Cd₃F₄HgO₂ (space group #73) | r²SCAN+rVV10 | bulk modulus: 100 GPa